Computed values

## LaRbSe2 [R-3m], (11-20) face, 17.6 Å film
DFT-HSE06 results
ionization energy: 4.77 eV

## NiAs-type SnIr, (100) face, 10.0 Å film
DFT-r2SCAN results
γ_surf: 1.60 J/m^2

## ZnBi2O6 [P-31m], (11-20) surface, 10.9 Å film
DFT-HSE06 results
computed direct band gap: 2.058 eV
expt.: bulk ZnBi2O6 (trirutile, P42/mnm): band gap 1.53 eV

## V2TiSb [P4_2/mmc], neutral vanadium vacancy, 32-atom cell
DFT (LDA) results
mean density of states in a window of roughly ±0.4 eV centred on E_F: 1.244 states/eV per atom

## AuKBr3 [C2/m], (100) face, 5.4 Å film
DFT-HSE06 results
electron affinity χ: 4.79 eV

## Ti2FeSi2 [C2/m]
AM05 results
remark: doubtful: the average over energy may be far from the value at the Fermi level itself, and can even change the other way
mean density of states in a window of roughly ±0.4 eV centred on E_F: 0.688 states/eV per atom

## NiMnFeCa4C5 [Cm]
DFT-HSE06 results
net magnetic moment μ: 0.47 Bohr magnetons per atom

## Ga5NP4 [I-4]
GFN1-xTB (tight binding) results
K_0: 71 GPa

## Ba3PAs [Cmmm], Ge substituting for As (4-fold site), 1 in 6
DFT-r2SCAN results
net spin magnetization integrated over the cell: 1 μ_B
largest on-site spin moment: 0.535 μ_B

## IrBa8O2 [P-1], neutral barium vacancy (9-fold site), 33-atom cell
DFT-PBEsol results
remark: doubtful: the average over energy may be far from the value at the Fermi level itself, and can even change the other way
mean density of states in a window of roughly ±0.4 eV centred on E_F: 0.882 states/eV per atom

## NiCo2Mo3Si3 [P3m1], (11-20) face, 3.8 Å film
DFT-r2SCAN results
E_vac − E_F: 4.35 eV

## ZrSc4N4 [I4/m], (001) face, 8.9 Å film
DFT-r2SCAN results
E_vac − E_F: 2.44 eV

## Bi2Co2TaSc [Pmn2_1], (010) face, 8.6 Å film
SG4 results
electron affinity χ: 4.01 eV

## In2Cu2Te3S [C2]
DFT-HSE06 results
computed band gap: 1.03 eV

## CdAg2GeS4 [I-42m], neutral cadmium vacancy, 32-atom cell
DFT-r2SCAN results
average nearest-neighbor outward relaxation at the defect site: -0.226 Å
greatest distance moved by any host atom: 0.260 Å

## YRh2Zn2 [P4/mbm], (100) surface, 7.2 Å film
DFT-r2SCAN results
mean density of states in a window of roughly ±0.2 eV centred on E_F: 0.462 states/eV per atom